First-principles data

BEEF-vdW run on Cu2In(001) surface in Cmcm, 10.7 Å thick layer finished: density of states within about 0.2 eV of the Fermi level = 0.325 states/eV per atom
mBEEF run on Co3Ni in Pmmn, (100) surface, 7.9 Å film (remark: doubtful: it includes the strain energy of another functional's geometry) finished: surface energy = 2.04 J/m2
r2SCAN+rVV10 run on CdSnAt4 in P21/m finished: density = 7.265 g/cm³, mean distance to the nearest neighbour = 3.131 Å, lattice constant a = 7.751 Å, lattice constant b = 4.433 Å, lattice constant c = 14.47 Å, β of the conventional cell = 100.1 °
DFT-PBEsol run on Sr2Ir3CuGa4 in P-4m2 finished: density of states within about 0.4 eV of the Fermi level = 0.454 states/eV per atom
DFT-HSE06 run on strontium carbonate in Imm2, neutral missing O atom (3-fold site), 30-atom supercell finished: calculated widest gap near the Fermi level = 4.814 eV, calculated gap between filled and empty levels = 4.814 eV
DFT-PBEsol run on BaSr8Ca4, slab cut parallel to the (100) plane, thickness: approx. 7 Å, indexing: ordered cell, substitution: Na for outermost Ca finished: mean distance to the nearest neighbour = 3.921 Å, height between the outermost atoms = 6.809 Å, distance from a replaced site to the nearest atom of the rest of the film = 3.883 Å
DFT-PBEsol run on La3BiS2 in P-3m1, (11-20) surface, 4.3 Å film finished: surface energy = 0.93 J/m2
PET-OMAD-S (machine-learned potential) run on Y2Cu2Te in P-6m2 finished: volume = 22.4 Å³/atom
DFT-HSE06 run on Ca2Ni12P7 in P-6 finished: density of states within about 0.4 eV of the Fermi level = 0.389 states/eV per atom
BLYP run on KNaMg2Bi2 in P4mm, Ge-on-Bi substitution (site 1 of 2), on 1 of 8 sublattice sites (remark: doubtful) finished: net spin moment of the cell = 0.333 μB, largest spin moment on one atom = 0.052 μB
DFT-r2SCAN run on Zn2SSe in Pmm2, Te-on-S substitution (site 1 of 3), on 1 of 6 sublattice sites finished: substitution energy = 1.08 eV
SevenNet-l3i5 (machine-learned potential) run on La3In3Sc2O12 in R3 finished: formation energy = -2.72 eV/atom
HSEsol run on TiAl2 in I41/amd, Pd-on-Al substitution (next to 8 Al and 4 Ti), on 1 of 16 sublattice sites finished: density of states within about 0.4 eV of the Fermi level = 0.338 states/eV per atom
r2SCAN+rVV10 run on zinc indium selenide in P3m1, ultrathin sheet, layer number N = 1 finished: formation energy = -0.61 eV/atom
DFT-PBEsol run on Sn2GeSi5 in Cmm2, neutral Ge vacancy, 32-atom cell, from the pure elements (remark: doubtful) finished: formation energy = 2.14 eV
DFT-HSE06 run on Hg2Zn3SeTe4(11-20) surface in R3m, 8.7 Å thick layer finished: calculated smallest direct gap = 1.842 eV
r2SCAN+rVV10 run on CrMo2CN2(11-20) surface in P-6m2, 8.5 Å thick layer finished: work function = 4.49 eV
DFT-HSE06 run on Ta8Nb(110) surface in I4/mmm, 7.0 Å thick layer finished: density of states within about 0.2 eV of the Fermi level = 1.042 states/eV per atom
DFT-HSE06 run on YIr2P2, slab cut parallel to the (100) plane, thickness: approx. 8 Å, indexing: ordered cell, substitution: Rh for outermost Ir finished: density of states within about 0.2 eV of the Fermi level = 0.240 states/eV per atom
SevenNet-0 (machine-learned potential) run on SrCaHfBiO6 in Cm finished: formation energy = -2.59 eV/atom
DFT-PBEsol run on LaPdAuAg(11-20) surface in R3m, 4.6 Å thick layer finished: surface energy = 1.09 J/m2
r2SCAN+rVV10 run on TaNi4P2 in P42/mnm (remark: doubtful: it includes the strain energy of another functional's geometry) finished: formation energy = -0.62 eV/atom
DFT-PBEsol run on Ni2Cu7 in P-62m, neutral Cu vacancy (11-fold site), 27-atom cell finished: density of states within about 0.4 eV of the Fermi level = 0.714 states/eV per atom
DFT-r2SCAN run on CaAu2Zn2Ga2 in R-3m finished: lattice constant a = 4.370 Å, lattice constant c = 24.43 Å
mBEEF run on scandium(III) selenide in P21/m (remark: doubtful: it includes the strain energy of another functional's geometry) finished: formation energy = -1.83 eV/atom
DFT-HSE06 run on Sn2GeSi3N8 in C2/m, Al-on-Si substitution (6-fold site), on 1 of 6 sublattice sites (remark: doubtful: it includes the strain energy of another functional's geometry) finished: substitution energy = 0.63 eV
DFT-r2SCAN run on Hg3Zn5S8 in Pm, neutral missing Hg atom (site 3 of 3), 32-atom supercell (remark: doubtful: the moment doesn't fit the electron count, so bands are partly filled on this k-mesh) finished: net spin moment of the cell = 1.309 μB, largest spin moment on one atom = 0.235 μB
DFT-r2SCAN run on La4N2O3 in C2/m, neutral missing La atom (6-fold site), 45-atom supercell finished: net spin moment of the cell = 3 μB
MS-PBEl run on Sc4Ti4Si3Ge in I4mm finished: density of states within about 0.4 eV of the Fermi level = 0.818 states/eV per atom
DFT (LDA) run on La3CoAl3Sn2(10-10) surface in P-62m, 19.2 Å thick layer (remark: doubtful: it includes the strain energy of another functional's geometry) finished: surface energy = 1.00 J/m2
DFT (LDA) run on Ni3Si4 in P-1, neutral missing Ni atom (8-fold site), 35-atom cell, Ni-rich growth conditions (remark: doubtful: it includes the strain energy of another functional's geometry) finished: formation energy = 2.59 eV
PET-OMat-S (machine-learned potential) run on WCo5Pt6(010) surface in Cmmm, 11.3 Å thick layer finished: surface energy = 2.14 J/m2